Calculated properties

* Al₂SiO₅ in Pnnm, no. 58: DFT-HSE06 computed band gap 6.85 eV [observed: band gap 9.2 eV (andalusite, 300 K, normal-incidence specular reflectance)]